compound & space group & case & theory & result \\
\hline
Ti$_{4}$PdPtNi$_{2}$Si$_{4}$ & Pm & - & HSE06 & CBM effective mass 0.99 mₑ \\
AgPd$_{2}$Zn & P4/mmm & initial structure: P4/mmm & HSE06 & calculated band gap 0.00 eV \\
ZrTiSn$_{2}$Se$_{2}$ & P4mm & pressure: 2 GPa & MACE-MPA-0 (machine-learned potential) & volume 21.2 A^3/atom \\
Na$_{2}$O (sodium oxide) & Pnma & - & r²SCAN & calculated min. direct gap 2.753 eV \\